Simulation summary

formula  system  functional  remark  Ga 2p BE shift vs. mean Ga BE of the defect-free film [eV]
amorphous ternary oxide containing gallium and zinc in a mole ratio of 2 to 1  Ga atom (neighbours O at 1.80, 1.84, 1.87 and 1.88 Å; nearest metal Ga at 2.93 Å; 2.28 Å from the defect) at interstitial H (charge +1; as a hydroxyl; nearest metals Ga at 2.3 Å, Ga at 2.4 Å, Ga at 2.6 Å, Ga at 3.3 Å and Ga at 3.3 Å)  LAK ΔSCF on r2SCAN geometries  not checked against measurements; a learned potential made the glass; without the cell's charged background, about 0.2 eV higher per unit of positive charge  0.08